Calculated properties

We ran ωB97X-D3(BJ) on the gas-phase conversion of RhCl(PF3)2 to Rh(SiCl3)(PF3)2 via silylation by SiHCl3 with release of HCl (remark: an atom bridges the metal and another atom in the product) and found that its r_Rh–Si (new bond in product 1) is 2.24 Å, its Rh–Si Mayer bond order in the first product (new bond) is 0.91 and its Rh Hirshfeld charge (first product) is -0.04 e.